Computed values

Na2Li2IrO4 [C2/m, No. 12] was studied in DFT-r2SCAN, where its spin wave stiffness equals 5.3 meV Å².